Simulation summary

When a sheet of GaTe (-2.4% biaxial strain in its plane) is calculated with LDA, the electron affinity is 3.90 eV.
When an ultrathin sheet of BP is calculated with r²SCAN, the electron affinity is 4.18 eV.